According to r²SCAN+rVV10, the etch step (*O)3SiH + HF(g) + H2O(g) → (*O)2SiHF + *OH + H2O(g) (HF breaking the Si-O back bond, with H2O as the proton's relay) on α-cristobalite SiO2(101) with 4.9 single silanols per nm² (1.63 nm² cell) (remark: charges from the smooth valence density) has a net Bader charge on the Si atom involved in the reaction at the transition state of 3.13 e and a net Bader charge on the F atom involved in the reaction at the transition state of -0.87 e.
According to r²SCAN+rVV10, the reaction N-Si(SiCl3)Cl2* + H → N-Si(SiCl3)Cl* + HCl (ligand's removal by a hydrogen atom; following N-H* + Si2Cl6 → N-Si(SiCl3)Cl2* + HCl; the grafted Si is bonded to one NH of the surface; SiCl3 = trichlorosilyl) on β-Si3N4 (0001) surface with NH2 and NH densities of 6.0 and 6.0 nm⁻², respectively (1.50 nm² cell) has a net Bader charge of the reacting Si atom at the saddle point of 2.14 e, a net Bader charge of the reacting Cl atom at the saddle point of -0.50 e and a net Bader charge of the reacting H atom at the saddle point of 0.09 e.